First-principles data

| compound | space group | case | functional | remark | result |
|---|---|---|---|---|---|
| α-quartz SiO2 | P3221 | As on Si's site next to Mg on Si's site, charge 0, spin 1/2, about C1 symmetry, nucleus: O with 1 Si at 1.61 Å and 1 Mg at 1.90 Å, with the most spin | HSE06 | HSE06, which gave the structure, may spread the hole too far | isotropic ¹⁷O hyperfine constant A<sub>iso</sub> -34.5 MHz; ¹⁷O axial hyperfine parameter b with A∥ = a + 2b -89.0 MHz; ¹⁷O NQCC -9.45 MHz; asymmetry parameter η 0.75; local spin population from Voronoi analysis 0.572 electrons; s-orbital spin population in the atom's PAW sphere 0.008 electrons |
| monoclinic hafnium oxide | P2<sub>1</sub>/c | tungsten in an interstitial position (W<sub>i</sub>), charge -1, spin 1/2, about C1 symmetry, nucleus: O with 4 Hf at 2.15 to 2.26 Å, 3.03 Å from the atom with the most spin | PBEsol on HSE06 geometries | - | isotropic ¹⁷O hyperfine constant A<sub>iso</sub> -40.5 MHz; ¹⁷O axial hyperfine parameter b with A∥ = a + 2b -6.78 MHz; ¹⁷O NQCC -0.57 MHz; local spin population from Voronoi analysis 0.071 electrons |